Computed values

With rev-vdW-DF2//r²SCAN+rVV10, we obtain for N adsorbed on clean Ru(0001), coverage 7.9 nm⁻² (simulation cell with a 0.76 nm² cross-section parallel to the surface) (remark: r2SCAN+rVV10 missed its lab check on level shifts) a work function of 6.11 eV and a change in work function from the unmodified surface of 0.88 eV. Calculations on the reaction Ru(cymene)(chd) → C16H21Ru* + H* (by C-H scission; Ru(cymene)(chd) = (1,3-cyclohexadiene)(p-cymene)ruthenium) on Cu₂O(100) with 5.6 bridging OH/nm² (model of native copper oxide) (cell footprint 1.43 nm²) with r²SCAN+rVV10 (remark: this method missed its lab check on barriers; a lower path may exist) yield a transition-state energy (relative to the separated reactants) of 0.26 eV. With RPBE//r²SCAN+rVV10, we obtain for the etch step (*Si)2SiF2 + HF(g) + H2O(g) → (*Si)SiF3 + *SiH + H2O(g) (HF breaking the Si-Si back bond, with H2O as the proton's relay; once the site has reacted with 1 HF) on (2×1) Si₀.₅Ge₀.₅(100) with one hydrogen atom chemisorbed on each atom of the surface dimers (reacting Si initially bonded to two F (1.60, 1.61 Å) and two Si (2.34, 2.35 Å), breaking the 2.35 Å bond, cell area 1.22 nm²) (remark: r2SCAN+rVV10 missed its lab check on barriers; one random arrangement of the alloy) an activation barrier (from the adsorbed state) of 1.45 eV, a transition-state energy (relative to the separated reactants) of 1.30 eV and a reverse barrier (from the adsorbed products) of 1.90 eV. With DFT-PBEsol, we obtain for B-doped Rh Σ5 (210)[001] symmetric tilt grain boundary (fcc) (areal solute density 1/0.81 nm⁻²) (remark: only its sign in r2SCAN was checked against measurements) a Rice-Wang change in the work of separation per solute atom (negative if embrittling) (solute left where the cleavage finds it) of 0.46 eV. With transition-state theory on ωB97M-V//r²SCAN+rVV10, we obtain for the reaction HfCp(OMe)3 → Hf(C5H5)(OMe)2* + OMe* (HfCp(OMe)3 = (cyclopentadienyl)trimethoxohafnium) on OH-terminated a-WO₃ (4.1 OH/nm²) as a model for tungsten native oxide (A = 1.46 nm², P = 10 Pa) (remark: r2SCAN+rVV10 missed its lab check on sticking probabilities; a lower path may exist; a structure isn't fully relaxed; one patch of a glass that a learned potential made; other bonds change too; the adsorbed molecule has a nearly broken bond; with estimated vibrations) a log10 of the rate constant of the reaction from the adsorbed state in s⁻¹ (250 °C) of 7.9. Calculations on H transfer from adsorbed H₂O to the Mo/Si-terminated tetragonal MoSi₂(110) surface to give OH* and H* with harmonic transition-state theory on RPBE//rev-vdW-DF2 yield a log10 of the forward rate constant in s⁻¹ (200 °C) of 2.9, a log10 of the forward rate constant in s⁻¹ (300 °C) of 4.5, a log10 of the forward rate constant in s⁻¹ (400 °C) of 5.7, a log10 of the backward rate constant in s⁻¹ (300 °C, per site at unit coverages) of 2.6 and a log10 of the reaction probability per collision from the gas (300 °C) of -8.4. Calculations on rutile TiO₂ ((101) film at -2% biaxial strain, space group P21/c, the ideal rutile cell's axes, single domain at 0 K and fixed strain) with DFT (LDA) (remark: the same calculation in r2SCAN+rVV10 missed its lab check; functionals disagree over twofold along one direction; undoped rutile TiO2 comes out much too soft) yield a lowest principal static permittivity of 134, a middle principal static permittivity of 139 and a highest principal static permittivity of 243. Calculations on Mo(111) with adsorbed H₂O with optB88-vdW//rev-vdW-DF2 (remark: the same calculation in rev-vdW-DF2 missed its lab check) yield an adsorption energy (negative if bound) of -0.77 eV. With binary-encounter-Bethe (BEB) theory on Hartree-Fock orbitals with an ωB97M-V threshold, we obtain for gaseous GaMe2(OH2) (name: aquadimethylgallium) (remark: not checked against measurements) an electron-impact ionization rate coefficient (Maxwellian electrons, kT = 2 eV) of 1.1e-15 m³/s, an electron-impact ionization rate coefficient (Maxwellian electrons, kT = 3 eV) of 5e-15 m³/s, an electron-impact ionization rate coefficient (Maxwellian electrons, kT = 5 eV) of 2.2e-14 m³/s and an electron-impact ionization rate coefficient (Maxwellian electrons, kT = 10 eV) of 9.3e-14 m³/s. With rev-vdW-DF2, we obtain for pseudomorphic Al on V(100) (remark: the same calculation in r2SCAN+rVV10 missed its lab check on wetting) an energy per atom to add monolayer 1 from the unstrained bulk metal (negative if it wets) of -1.11 eV, an energy per atom to add monolayer 2 from the unstrained bulk metal of 0.11 eV, an energy per atom to add monolayer 3 from the unstrained bulk metal of 0.02 eV, a change in surface energy from the first monolayer, against the bulk metal of -2.01 J/m², a binding energy per atom of the first monolayer against free atoms (positive if bound) of 4.46 eV and an energy per atom to bury the first monolayer under the substrate's top layer of 1.20 eV. With scalar-relativistic PBE0, we obtain for a two-atom system of uncharged Ca and Tc in free space (lowest state found, referenced to the free atoms) (remark: not checked against measurements) an interaction energy (0.25 Å apart) of 9053.2 eV, an interaction energy (0.3 Å apart) of 6015.2 eV, an interaction energy (0.35 Å apart) of 4117.4 eV, an interaction energy (0.4 Å apart) of 2852.6 eV, an interaction energy (0.45 Å apart) of 2046.2 eV and an interaction energy (0.5 Å apart) of 1508.7 eV. Calculations on an H atom (neighbours Ga at 1.88 Å (which has 3 O), In at 2.38 Å (5 O); nearest O at 2.54 and 2.55 Å; H at 0.936 Å) at an O vacancy holding two H (charge +1; as H2; the missing O was bonded to 1 In and 2 Ga; nearest metals Ga at 1.9 Å, Ga at 2.2 Å, In at 2.4 Å, Ga at 3.3 Å and Ga at 3.6 Å) in amorphous indium-gallium oxide (1:5 In:Ga) with LAK on r²SCAN geometries (remark: not checked against measurements; a learned potential made the glass; this form is never the stable one in HSE06) yield an isotropic ¹H hyperfine coupling of 279 MHz, a principal ¹H hyperfine value (smallest in size) of 268 MHz, a principal ¹H hyperfine value (middle in size) of 272 MHz and a principal ¹H hyperfine value (largest in size) of 296 MHz. With DFT-r2SCAN, we obtain for Hg-doped Σ7 (321)[1̄11] symmetric tilt grain boundary in fcc Al (Al substitutional site, 2.1 Å off the boundary plane, 1 solute/1.19 nm²) (remark: this method missed its lab check) a segregation energy from a substitutional site in bulk Al (negative if bound) of -0.30 eV. Calculations on Sn_Ga + H near the interface of amorphous Al₂O₃ on amorphous InGaZnO₄ (2.5 Å from interface 1 on the amorphous InGaZnO₄ side) with HISS (remark: one site in one model; includes a wider rearrangement of the stack; not checked against measurements) yield a binding energy (positive if bound) relative to a free H atom (Fermi level at the VBM of amorphous InGaZnO4) of 6.20 eV, a binding energy (positive if bound) relative to a free H atom (Fermi level at mid-gap of amorphous InGaZnO4) of 4.43 eV and a binding energy (positive if bound) relative to a free H atom (Fermi level at the CBM of amorphous InGaZnO4) of 2.65 eV. With r²SCAN + T-matrix and Boltzmann transport, we obtain for the point defect Y_Si in c-Si (charge state +1, off-center Y, free-carrier scattering neglected) (remark: this method missed its lab check on dopants that give free carriers; rough, as it's largely extrapolated to long waves; rough, as its electronic state depends on the k-points; sensitive to a small gap between the defect's levels) a lattice thermal conductivity at 300 K (1e21 defects/cm³) of 17.9 W/(m K). Calculations on a Ga atom (with a share of the trapped electrons; neighbours O at 1.81, 1.93 and 1.95 Å; nearest metal Ga at 2.42 Å; 1.34 Å from the defect) at an O vacancy (charge 0; the missing O was bonded to 3 Ga; nearest metals Ga at 1.3 Å, Ga at 1.8 Å, Ga at 1.9 Å, Ga at 3.2 Å and Ga at 3.4 Å) in Ga₂O₃ with an amorphous structure with DFT-r2SCAN (remark: not checked against measurements; a learned potential made the glass; includes a lasting rearrangement of the glass; with the core hole its sign may differ) yield an initial-state Ga 1s binding-energy shift (relative to its element's mean in the defect-free film) of -0.01 eV and an initial-state Ga 1s binding-energy shift (relative to the same atom without the defect) of -0.08 eV.